Within HSE06 on r2SCAN geometries, an O atom (bonded to 1 In, 1 Ga and 2 Zn at 1.93 to 2.15 Å) in am-InGaZnO4 (no defects, quench #3) (remark: such values missed their lab check; a learned potential made the glass) is found to have a C_Q(¹⁷O) of 2.76 MHz.